Computed values

At the RPBE on rescaled r²SCAN geometries level, cleavage along a (111) plane doped with V at Al sites in Al (Fm-3m) (Γ_V = 3.63 nm⁻² (1 per 4 primitive 2D cells), cell charge q = 0, cleaved between atomic planes spaced by 2.30 Å) (remark: not checked against measurements) shows a relaxed cleavage energy (sum over both faces) of 1.736 J/m². According to r²SCAN+rVV10 on rescaled PBEsol geometries, cleavage through a sheet of interstitial H in the (0001) plane of Co (P63/mmc) (6.37 H per nm² or 1 per 3 primitive cells of the plane, neutral cell, cut between atomic planes 1.98 Å apart) (remark: not checked against measurements) has a relaxed cleavage energy (sum over both faces) of 4.34 J/m².